Calculated properties

Formula & Space group & Functional & Remark & net magnetic moment μ [Bohr magnetons per atom] \\
\hline
CsO$_5$V$_2$ & P4/n & r2SCAN+U & the magnetic order is undecided & 0.00 \\
Hg$_5$Na$_{13}$ & I4/m & DFT-PBE & - & 0.00 \\
AsLaO$_6$Ti & P312 & DFT-r2SCAN & - & 0.00 \\
Al$_4$Ni$_{15}$Sn & P4/mmm & DFT-r2SCAN & the magnetic order is undecided & 0.19 \\
Gd$_3$Se$_2$Si & Immm & r2SCAN+rVV10 & - & 0.00 \\
AsSb$_2$Se$_2$ & C2/m & r2SCAN+rVV10 & - & 0.00 \\
K$_2$O$_8$P$_2$Zr & P-3 & r2SCAN+rVV10 & - & 0.00 \\
CuHgSI & Pna21 & DFT-PBE & - & 0.00 \\
AlGaTe$_3$ & Cc & r2SCAN+rVV10 & - & 0.00 \\
PtRh2O4 & Pmmn & DFT-r2SCAN & - & 0.00 \\
Na3Mg2SbO6 & C2/m & DFT-PBE & - & 0.00 \\
CrF$_3$O$_3$Te & R3 & r2SCAN+U & the magnetic order is undecided & 0.00 \\
CsCl-type CaHg & Pm-3m & DFT-r2SCAN & - & 0.00 \\
Tl2CuF4 & Cmce & r2SCAN+rVV10 & the magnetic order is undecided & 0.14 \\
AuNa$_3$O & Pm-3m & DFT-r2SCAN & - & 0.00 \\
MnS & P-3m1 & r2SCAN+rVV10 & - & 0.00 \\